DFT results

compound & space group & case & method & result \\
\hline
AlB2-type yttrium diboride & - & - & rev-vdW-DF2 & C13 82.99 GPa; C33 338.6 GPa; C44 165.0 GPa; Poisson's ratio (Voigt–Reuss–Hill average) 0.149; longitudinal acoustic velocity (polycrystalline average) 8.520 km/s; transverse wave speed c$_{T}$ in a polycrystalline solid 5.472 km/s \\
WSeTe & P3m1 & under biaxial strain of -1.2% in the (0001) plane & PBE+rVV10L & mean atomic volume 23 Å³ per atom \\